DFT results

We ran DD-RSH-CAM on Al2C6Cl10N2S4 (space group #2) (P = 2 GPa) and found that its theoretical smallest direct gap is 2.285 eV. When AlBN2 (space group P3m1) (+1.5% biaxial strain in the (0001) plane) is calculated with GW (G0W0@PBE), the theoretical smallest direct gap is 6.409 eV. When AlAs4GaIn2 (space group #156) is calculated with B3PW91, the theoretical smallest direct gap is 0.938 eV. When Cd5S3Te2 (space group #44) (+1.5% equibiaxial strain in (010)) is calculated with hybrid DFT (HSE06), the theoretical smallest direct gap is 1.141 eV and the mean in-plane stress, positive in tension is 1.176 GPa. When Sr2SnH8 (space group C2/m) (+1% biaxial strain in the (001) plane) is calculated with DFT (r2SCAN), the theoretical smallest direct gap is 2.931 eV. We ran evGW0@r2SCAN on C6H16O14 (space group #2) and found that its theoretical smallest direct gap is 8.555 eV. We ran HISS on C18H12N4 (space group #2) (P = 1 GPa) and found that its theoretical smallest direct gap is 2.475 eV. We ran HSEsol on Os2SSb2Te (space group #2) (-2.4% uniaxial strain parallel to [010]) and found that its theoretical smallest direct gap is 1.393 eV. We ran hybrid DFT (HSE06) on Au2BiCs4P (space group #38) (lattice fixed to that of Cs4Ag2PBi) and found that its theoretical smallest direct gap is 1.535 eV and its median energy of the optical transitions is 3.778 eV. We ran hybrid DFT (HSE06) on NaSe2Yb (space group #194) (remark: 4f levels left out) and found that its theoretical smallest direct gap is 3.461 eV and its hole mass (harmonic mean over directions) is 0.433 m_e. We ran PBE0 on O4Ru (space group #15) (-3% equibiaxial strain in (100)) and found that its theoretical smallest direct gap is 4.228 eV. When NO2SrTa (space group #46) (-1.5% equibiaxial strain in (001)) is calculated with evGW0@r2SCAN, the theoretical smallest direct gap is 1.947 eV. When unstrained NO2SrTa (perovskite, I4/mcm) is measured, the band gap is 2.2 eV.